DFT results

At the r2SCAN+rVV10 level, La6 N5 (space group No. 166) shows a volume of 20.4 Å³/atom. According to r2SCAN+rVV10, Ag2 As1 Cu1 Te4 (space group No. 121) has a bulk modulus of 52 GPa. At the AMSET without the carriers' screening of phonons (r2SCAN's bands fitted to HSE06's, with spin-orbit coupling) level, stannite Cu2CdSiTe4 shows a Seebeck coefficient with 10¹⁹ electrons per cm³ at 600 K by AMSET of -275 μV/K, a rate at which polar phonons scatter electrons in the pure crystal at 600 K of 31.1 per ps, a share of polar phonons in the pure crystal's scattering of electrons at 600 K of 83 % and a conductivity with 10¹⁹ electrons per cm³ at 600 K by AMSET of 226 S/cm. According to r²SCAN, Ag1 In2 La1 (space group No. 139) has a shear modulus of 28 GPa and a Young's modulus of 73 GPa.